In2SiS3 in No. 2
functional: r2SCAN+rVV10
average on-site force constant of In: 32 N/m
average on-site force constant of Si: 301 N/m
average on-site force constant of S: 136 N/m

CsC3N3Se3 in No. 15
functional: r2SCAN+rVV10
average on-site force constant of Cs: 30 N/m
average on-site force constant of C: 724 N/m
average on-site force constant of N: 604 N/m
average on-site force constant of Se: 165 N/m

Nb2CaO6 in No. 12
functional: DFT-r2SCAN
average on-site force constant of Ca: 107 N/m
average on-site force constant of Nb: 589 N/m
average on-site force constant of O: 232 N/m

marcasite-type OsP2
functional: DFT-r2SCAN
average on-site force constant of Os: 375 N/m
average on-site force constant of P: 266 N/m

Ca3HfZr2N6 in C2/m
functional: DFT-r2SCAN
average on-site force constant of Ca: 156 N/m
average on-site force constant of Hf: 266 N/m
average on-site force constant of Zr: 265 N/m
average on-site force constant of N: 178 N/m

HoMn6Sn6 in P6/mmm
functional: DFT-r2SCAN
average on-site force constant of Ho: 88 N/m
average on-site force constant of Mn: 99 N/m
average on-site force constant of Sn: 103 N/m

CsKC4N6 in C2/c
functional: DFT-r2SCAN
average on-site force constant of Cs: 28 N/m
average on-site force constant of K: 32 N/m
average on-site force constant of C: 921 N/m
average on-site force constant of N: 597 N/m

ordered AgI0.75Br0.25 in No. 121
functional: r2SCAN+rVV10
average on-site force constant of Ag: 41 N/m
average on-site force constant of I: 70 N/m
average on-site force constant of Br: 62 N/m

ordered In0.25Ga0.75N in No. 156
functional: DFT-r2SCAN
average on-site force constant of In: 312 N/m
average on-site force constant of Ga: 272 N/m
average on-site force constant of N: 275 N/m

ZrSeS in No. 11
functional: r2SCAN+rVV10
average on-site force constant of Zr: 161 N/m
average on-site force constant of Se: 116 N/m
average on-site force constant of S: 125 N/m

C6H4Cl2CuN2S in No. 11
functional: r2SCAN+rVV10
average on-site force constant of Cu: 141 N/m
average on-site force constant of C: 784 N/m
average on-site force constant of N: 499 N/m
average on-site force constant of H: 231 N/m
average on-site force constant of S: 395 N/m
average on-site force constant of Cl: 67 N/m

RhAsO4 in I41md
functional: DFT-r2SCAN
average on-site force constant of Rh: 586 N/m
average on-site force constant of As: 422 N/m
average on-site force constant of O: 278 N/m